Calculated properties

Q: What does r2SCAN+rVV10 give for melt-quenched amorphous Si42S58 (remark: a learned potential made the glass; its conductivities tend to be high)?
A: The Cahill-Pohl minimum thermal conductivity at 300 K is 0.46 W/(m K), the Cahill-Pohl minimum thermal conductivity at high temperature is 0.48 W/(m K), the longitudinal speed of sound is 3.67 km/s and the transverse speed of sound is 2.13 km/s.

Q: What does r2SCAN meta-GGA give for melt-quenched amorphous 62.9SiO2·25.8La2O3·11.3MgO (remark: a learned potential made the glass)?
A: The formation energy is -3.292 eV/atom.

Task: estimate the r2SCAN+rVV10 result for melt-quenched amorphous Si24B47N29 (mass density 2.443 g cm⁻³) (remark: a learned potential made the glass).
Answer: harmonic heat capacity (500 K) 1.18 J/(g K) and harmonic heat capacity (600 K) 1.27 J/(g K)

Task: estimate the r2SCAN+rVV10 result for melt-quenched amorphous Si0.81La0.14Al0.05O0.655N0.833 (remark: a learned potential made the glass).
Answer: density 3.50 g/cm³